At the PET-OMat-S (machine-learned potential) level, vanadium on the niobium site in A15 niobium-germanium (1/24 substitution) shows an energy of substitution of 0.17 eV. At the SCAN+rVV10 level, a Zn_Mg center in Mg2TaPt3 (space group P4/mmm) (1/8 substitution) (remark: doubtful: it includes the strain energy of another functional's geometry) shows an energy of substitution of 0.65 eV. According to PBEsol, a Na_Al center in Pt2CuAl (space group P4/mmm) (1/8 substitution) has an energy of substitution of 2.64 eV. According to HSE06, a Sn_Al center (site 3 of 3) in Ca2Ag4Al5 (space group Fmmm) (1/15 substitution) has an energy of substitution of 0.19 eV. According to MACE-MPA-0 (machine-learned potential), a Lu_La center in LaPtAuAl5 (space group Imm2) (1/4 substitution) has an energy of substitution of 0.70 eV. According to r2SCAN+D3(BJ), an Ag_Rh center (next to 8 Pt and 4 Rh) in Rh3Pt4Pd (space group C2/m) (1/12 substitution) has an energy of substitution of 0.31 eV. At the r2SCAN level, a Te_P center (site 2 of 4) in Ga4NP2As (space group Cm) (1/12 substitution) shows an energy of substitution of 1.61 eV. At the r2SCAN level, a Cu_Pb center in lead(II) oxide (space group I4/m) (1/12 substitution) (remark: doubtful: it includes the strain energy of another functional's geometry) shows an energy of substitution of 1.47 eV.